{"formula": "gamma-ZrH", "sg": "P4_2/mmc, no. 131", "case": "+0.8% (001) biaxial strain", "xc": "PET-MAD-S 1.6 (machine-learned potential)", "lowest zone-center optical phonon frequency (negative if imaginary) [1/cm]": 148.8}
{"formula": "CdTiSi2O7", "sg": "C2, no. 5", "xc": "MACE-MPA-0 (machine-learned potential)", "lowest zone-center optical phonon frequency (negative if imaginary) [1/cm]": 11.01}
{"formula": "Li2AlGaSe2Te2", "sg": "P1, no. 1", "xc": "PET-OMAD-S (machine-learned potential)", "lowest zone-center optical phonon frequency (negative if imaginary) [1/cm]": 34.44}
{"formula": "In2Al2P3Sb", "sg": "R3m, no. 160", "xc": "MACE-MPA-0 (machine-learned potential)", "lowest zone-center optical phonon frequency (negative if imaginary) [1/cm]": 39.01}
{"formula": "V5Fe", "sg": "Cmmm", "xc": "DFT-PBEsol", "lowest zone-center optical phonon frequency (negative if imaginary) [1/cm]": 154.9}
{"formula": "KSrAs", "sg": "P4/nmm, no. 129", "xc": "DFT-PBEsol", "lowest zone-center optical phonon frequency (negative if imaginary) [1/cm]": 21.17, "threshold energy for strong absorption (10 per micrometer) [eV]": 1.896, "spectral reflectance at 589 nm [%]": 30.07, "index of refraction n for 589 nm light": 3.285, "absorption index k at 589 nm": 0.654, "index of refraction n for 193 nm light": 0.900}
{"formula": "Ta7V", "sg": "R-3m, no. 166", "xc": "SevenNet-l3i5 (machine-learned potential)", "lowest zone-center optical phonon frequency (negative if imaginary) [1/cm]": 52.41}
{"formula": "RbTl2TaSe4", "sg": "I-42m, no. 121", "xc": "GAM", "lowest zone-center optical phonon frequency (negative if imaginary) [1/cm]": 19.77}